r²SCAN run on Cs2PbSnGeTe4 (Cm) finished: Cs2PbSn2Te4–Cs2PbGe2Te4 mixing energy (C2/m endmembers as reference) = -3.498 meV per atom